{"formula": "Cu3Au-type PbPt3", "xc": "PBE", "bulk modulus K [GPa]": 173}
{"formula": "AlNi2Sb", "sg": "P4mm", "case": "(100)-plane biaxial strain: +3%", "xc": "LDA", "density of states N(E) averaged over approximately EF ± 0.2 eV [states/eV per atom]": 0.394, "mean carrier speed at the Fermi energy [10⁵ m/s]": 4.979}
{"formula": "HgS3TeZn3", "sg": "Cm", "xc": "MACE-MPA-0 (machine-learned potential)", "remark": "without LO-TO splitting", "highest optical phonon frequency at Γ [cm^-1]": 275}
{"formula": "NbO4V", "sg": "Cmmm", "case": "-1.2% [100] uniaxial strain", "xc": "PBEsol", "maximum first-shell Nb–neighbour separation r_max [Å]": 2.007, "average Poisson strain [%]": 0.252}